DFT results

AlBiLa2O6 in P4/mmm, #123 | MACE-MPA-0 (machine-learned potential) (remark: without LO-TO splitting) | highest optical phonon frequency at Γ 768 cm^-1